SbF$_{3}$ (antimony trifluoride) (P2$_{1}$/m) by r²SCAN+D3 → E$_{form}$ -2.48 eV atom⁻¹ [observed: SbF3 (Ama2): formation enthalpy -2.36 eV/atom (298 K)]
Bi$_{2}$Tl (P6/mmm) by r2SCAN → E$_{form}$ 0.02 eV atom⁻¹
FrHBr$_{2}$ (C2/m) by PBEsol → E$_{form}$ -1.01 eV atom⁻¹
SbIO$_{2}$F$_{4}$ (C2) by r²SCAN+D4 → E$_{form}$ -1.69 eV atom⁻¹
ZnSrF$_{4}$ (Cmc2$_{1}$) by r2SCAN → E$_{form}$ -3.40 eV atom⁻¹
WVCsO$_{6}$ (P4$_{1}$) by r2SCAN → E$_{form}$ -2.47 eV atom⁻¹
Li$_{4}$Na$_{2}$Br$_{3}$Cl$_{3}$ (P4mm) by r2SCAN → E$_{form}$ -1.90 eV atom⁻¹
SnSb (tin antimonide) (P$\bar{3}$m1) by rVV10 → E$_{form}$ -0.01 eV atom⁻¹
TiYO$_{3}$Br (C2/m) by r2SCAN → E$_{form}$ -3.28 eV atom⁻¹
Sr2H2IBr (P21/m) by r²SCAN+rVV10 → E$_{form}$ -1.50 eV atom⁻¹
ZrBrCl4 (C2) by optB86b-vdW → E$_{form}$ -1.64 eV atom⁻¹
HgCl$_{2}$·H$_{2}$O (P2$_{1}$) by r²SCAN+rVV10 → E$_{form}$ -0.92 eV atom⁻¹